DFT results

Formula & Space group & Case & observed & Method & Remark & Result \\
\hline
Pb2Cd3Se3Te2 & R3m & - & - & r2SCAN & - & density 5.847 g/cm³; mean distance to the nearest neighbour 2.789 Å; lattice constant a 4.471 Å; lattice constant c 61.20 Å; mean distance from the Pb site to its 4 nearest neighbours 3.033 Å \\
Ni$_7$Pb & P$\bar{6}$m2 & - & - & PBEsol & - & density 10.84 g/cm³; mean distance to the nearest neighbour 2.478 Å; lattice constant a 5.139 Å; lattice constant c 4.140 Å; mean distance from the Pb site to its 12 nearest neighbours 2.590 Å \\
NbSn$_2$SSe$_5$ & P3m1 & - & - & rev-vdW-DF2 & - & density 5.790 g/cm³; mean distance to the nearest neighbour 2.666 Å; lattice constant a 3.709 Å; mean distance from the Nb site to its 6 nearest neighbours 2.655 Å \\
PuRu$_2$ & P6$_3$/mmc & - & PuRu2 (Cu2Mg type, Fd-3m): density 14.06 g/cm³ (from X-ray cell) & PBEsol & - & density 14.77 g/cm³; mean distance to the nearest neighbour 2.705 Å; lattice constant a 5.257 Å; lattice constant c 8.382 Å; mean distance from the Ru site to its 6 nearest neighbours 2.619 Å \\
Ga3B2N4Sb & Cm & - & - & r2SCAN & - & density 4.707 g/cm³; mean distance to the nearest neighbour 1.787 Å; lattice constant a 13.59 Å; lattice constant b 2.768 Å; lattice constant c 10.16 Å; β of the conventional cell 131.0 ° \\
AuPF$_6$ & C2/c & - & - & PBEsol & doubtful & density 4.450 g/cm³; lattice constant b 5.195 Å; lattice constant c 10.27 Å \\
Mg4CuSe5 & Immm & - & - & r2SCAN & - & density 4.675 g/cm³; mean distance to the nearest neighbour 2.671 Å; lattice constant a 3.820 Å; lattice constant b 5.371 Å; lattice constant c 19.24 Å; mean distance from the Se site to its 6 nearest neighbours 2.703 Å \\
La$_2$Cu$_3$AlSn$_4$ & P$\bar{4}$m2 & - & - & PBEsol & - & density 7.497 g/cm³; mean distance to the nearest neighbour 2.740 Å; lattice constant a 4.435 Å; lattice constant c 10.93 Å; mean distance from the Cu site to its first shell of neighbours 2.635 Å \\
TaSn$_3$Se$_8$ & P3m1 & - & - & r²SCAN+rVV10 & - & density 6.343 g/cm³; mean distance to the nearest neighbour 2.682 Å; lattice constant a 3.750 Å; lattice constant c 25.13 Å; mean distance from the Ta site to its 6 nearest neighbours 2.647 Å \\
hexagonal close-packed Sn & - & - & Sn (white tin, I41/amd): density 7.29 g/cm³ (288 K) & PBEsol & - & density 7.554 g/cm³; mean distance to the nearest neighbour 3.294 Å; lattice constant a 3.366 Å; lattice constant c 5.320 Å; shortest distance from Sn to another atom 3.294 Å \\
Li$_4$Zn$_5$ & I4/mmm & - & - & r2SCAN & - & density 4.609 g/cm³; mean distance to the nearest neighbour 2.586 Å; lattice constant a 7.888 Å; lattice constant c 4.108 Å; mean distance from the Li site to its 12 nearest neighbours 2.729 Å \\
W$_2$Nb$_3$Ni & Pmmm & - & - & r2SCAN & - & density 11.95 g/cm³; mean distance to the nearest neighbour 2.628 Å; lattice constant a 2.637 Å; lattice constant b 4.079 Å; lattice constant c 9.110 Å; mean distance from the Nb site to its 12 nearest neighbours 2.922 Å \\
FePtSi & P6$_3$/mmc & - & - & PBEsol & - & density 11.91 g/cm³; mean distance to the nearest neighbour 2.466 Å; lattice constant a 4.154 Å; lattice constant c 5.206 Å; mean distance from the Pt site to its 11 nearest neighbours 2.615 Å \\
Ti$_4$MoGeSi$_2$ & Cmmm & - & - & r2SCAN & - & density 5.784 g/cm³; mean distance to the nearest neighbour 2.709 Å; lattice constant a 5.694 Å; lattice constant b 14.75 Å; lattice constant c 5.692 Å \\
Ca$_3$CdO$_4$ & Pmmm & - & - & r2SCAN & - & density 4.501 g/cm³; mean distance to the nearest neighbour 2.382 Å; lattice constant a 3.392 Å; lattice constant b 4.789 Å; lattice constant c 6.737 Å; mean distance from the Ca site to its 6 nearest neighbours 2.390 Å \\
C$_5$RuSe$_5$ & C2/c & - & - & r²SCAN+rVV10 & - & density 3.310 g/cm³; mean distance to the nearest neighbour 1.704 Å; lattice constant a 13.59 Å; lattice constant b 7.810 Å; lattice constant c 11.62 Å; β of the conventional cell 115.2 ° \\
PdAuCu$_2$In$_8$ & I4/mmm & - & - & r2SCAN & - & density 8.589 g/cm³; mean distance to the nearest neighbour 2.745 Å; mean distance from the Pd site to its 8 nearest neighbours 2.769 Å \\
MnNiCu$_5$ & Cm & - & - & PBEsol & not the ground state & density 8.976 g/cm³; mean distance to the nearest neighbour 2.489 Å; lattice constant a 8.375 Å; lattice constant b 2.550 Å; lattice constant c 7.503 Å; β of the conventional cell 95.19 ° \\
In$_2$Al$_3$As$_4$P & I$\bar{4}$m2 & - & - & HSE06 & - & density 4.369 g/cm³; mean distance to the nearest neighbour 2.480 Å; lattice constant a 4.097 Å; lattice constant c 29.04 Å; mean distance from the P site to its 4 nearest neighbours 2.422 Å \\
Y$_2$C$_3$ & I$\bar{4}$3d & -3% [110] uniaxial strain & Y2C3 (Pu2C3 type, I-43d): density 5.09 g/cm³ (X-ray density; prepared at 70 kbar, 1300 C, X-ray diffraction) & r2SCAN & - & density 5.114 g/cm³; mean distance to the nearest neighbour 1.784 Å; longest distance from Y to its first shell of neighbours 3.117 Å; mean transverse strain 1.121 % \\
TiZnGa & P63/mmc & - & - & r2SCAN & - & density 6.724 g/cm³; mean distance to the nearest neighbour 2.561 Å; lattice constant a 4.195 Å; lattice constant c 5.931 Å; mean distance from the Ga site to its 3 nearest neighbours 2.422 Å \\
BaCa$_2$Sc$_4$O$_9$ & R$\bar{3}$m & - & - & r2SCAN & - & density 4.036 g/cm³; mean distance to the nearest neighbour 2.147 Å; lattice constant a 5.703 Å; lattice constant c 23.72 Å; mean distance from the Ca site to its 3 nearest neighbours 2.404 Å \\
SeO$_2$ & Aea2 & - & SeO2 (selenolite, tetragonal, P42/mbc): density 4.161 g/cm³ (299 K, X-ray diffraction) & r²SCAN+D3(BJ) & - & density 3.876 g/cm³; mean distance to the nearest neighbour 1.633 Å; lattice constant a 5.810 Å; lattice constant b 5.636 Å; lattice constant c 5.807 Å; mean distance from the Se site to its 2 nearest neighbours 1.633 Å \\
NOFCl2 & P21/c & - & - & r²SCAN+D3(BJ) & - & density 2.119 g/cm³; mean distance to the nearest neighbour 1.528 Å; lattice constant a 8.853 Å; lattice constant b 4.994 Å; lattice constant c 9.339 Å; β of the conventional cell 114.5 ° \\
NbW$_2$MoSe$_8$ & P3m1 & - & - & r²SCAN+rVV10 & - & density 7.820 g/cm³; mean distance to the nearest neighbour 2.547 Å; lattice constant a 3.341 Å; lattice constant c 26.10 Å; mean distance from the Se site to its 3 nearest neighbours 2.547 Å \\
Sn$_7$Ga$_2$O$_6$ & C2/m & - & - & r2SCAN & - & density 6.449 g/cm³; mean distance to the nearest neighbour 2.260 Å; lattice constant a 19.02 Å; lattice constant b 3.330 Å; lattice constant c 8.795 Å; β of the conventional cell 99.53 ° \\
Mg4CdS3Se2 & R3m & - & - & r2SCAN & - & density 4.006 g/cm³; mean distance to the nearest neighbour 2.654 Å; lattice constant a 3.785 Å; lattice constant c 46.48 Å; mean distance from the Mg site to its 6 nearest neighbours 2.660 Å \\
CuAgSn$_6$ & R$\bar{3}$ & - & - & r2SCAN & - & density 7.452 g/cm³; mean distance to the nearest neighbour 2.665 Å; lattice constant a 6.604 Å; lattice constant c 15.64 Å; mean distance from the Cu site to its 6 nearest neighbours 2.639 Å \\
Ti$_3$NbMn$_4$ & Pmmm & - & - & r2SCAN & - & density 7.121 g/cm³; mean distance to the nearest neighbour 2.566 Å \\
Lu$_3$O$_4$I & P4/mmm & - & - & r2SCAN & - & density 8.665 g/cm³; mean distance to the nearest neighbour 2.341 Å; lattice constant a 3.878 Å; lattice constant c 9.122 Å; mean distance from the I site to its 20 nearest neighbours 3.719 Å \\
Mn$_2$CoPtNi$_2$ & P4mm & - & - & PBEsol & - & density 11.22 g/cm³; mean distance to the nearest neighbour 2.443 Å; lattice constant a 2.886 Å; lattice constant c 8.554 Å; mean distance from the Mn site to its 12 nearest neighbours 2.580 Å \\
Co2Cu2In2BiSb & P1 & P1 order with 67% unlike pairs & - & r2SCAN & - & density 9.726 g/cm³; mean distance to the nearest neighbour 2.578 Å; lattice constant a 6.576 Å; lattice constant b 6.630 Å; lattice constant c 9.477 Å \\